Computed values

According to r²SCAN, CeMg₂Ni₉ (R-3m) has a volume of 13.1 Å³ per atom.